Computed values

Compound & Case & Theory & Remark & Classical capture barrier from the configuration-coordinate curves (electron capture at charge -1) [eV] \\
\hline
3C-CSi & Be$_\text{Si}$, total magnetic moment 1 μB for q = -1 and 0 μB for q = -2 & r2SCAN meta-GGA & such barriers missed their lab check, and real ones can be far lower & 0.01 \\